Mn3Fe2Si3 [P63/mcm, #193] by r2SCAN -> B0 161 GPa
CaRuB [P4/nmm, #129] by r2SCAN+rVV10 -> B0 44 GPa
Na3Ba9Pd2 [P-3m1] by r2SCAN -> B0 11 GPa
LiTmMo2O8 [P2/c, #13], spin polarisation off by r2SCAN -> B0 92 GPa